First-principles data

Task: estimate the MS2 result for As1 C2 P1 V4 [P-3m1, trigonal] ((2+2) SL).
Answer: N(E) within ~0.4 eV of EF 0.495 states/eV per atom

Task: estimate the PET-OMat-S (machine-learned potential) result for Ge1 Si4 Sn1 [I-4m2, tetragonal] ((1+1) SL).
Answer: formation energy 0.09 eV per atom

Q: What does rVV10 give for a sheet of C (two layers, parallel, C over C)?
A: The unit cell dimension a is 2.471 Å, the mean NN distance is 1.427 Å, the thickness t measured between outermost atomic centres is 3.597 Å and the centre-to-centre interlayer spacing is 3.597 Å.

Task: estimate the RPBE result for As1 Nb1 P1 Ta1 [Imm2, orthorhombic] ((3+3) SL).
Answer: computed bandgap 0.00 eV